LaSc2S4Br (P4/mmm); MACE-MPA-0 (machine-learned potential); volume 30.1 Å³ per atom
cubic Pd3Te (Fm-3m, cubic); PW91; volume 17.3 Å³ per atom